Simulation summary

KLuGe2O6 (C2/c, No. 15) | r2SCAN shifted to the HSE06 gap | index of refraction at 589 nm for light polarized 14° from the c-axis 1.73 | n_b(589 nm) 1.76 | index of refraction at 28° to the a-axis for a wavelength of 589 nm 1.77
K2In2Se3 (C2/m) | r2SCAN+rVV10 | shortest In–Se distance 2.65 Å | shortest K–Se distance 3.28 Å
Zr5Sn3O (P6_3/mcm, No. 193) | DFT-r2SCAN | electronic density of states at the Fermi level N(E_F) 0.55 per eV per atom
Ca3Mg2Ga (Cmmm, No. 65) | DFT-r2SCAN | energy width ΔE of the hyperbolic window 0.00 eV | avg. Im ε_inter for λ from 800 to 2500 nm 32